We ran PBEsol on Li2GaBS4 (space group I-4) and found that its elastic Debye temperature θD is 410.5 K.

When Ni2B (space group C2/m) is calculated with PBEsol, the elastic Debye temperature θD is 569.3 K.

We ran PBEsol on rhombohedral CrZnSn2O6 (space group R3, rhombohedral) and found that its elastic Debye temperature θD is 442.7 K.

We ran PBEsol on monoclinic ordered Ti2P0.5As0.5Bi (space group P2/m, monoclinic) and found that its elastic Debye temperature θD is 315.2 K.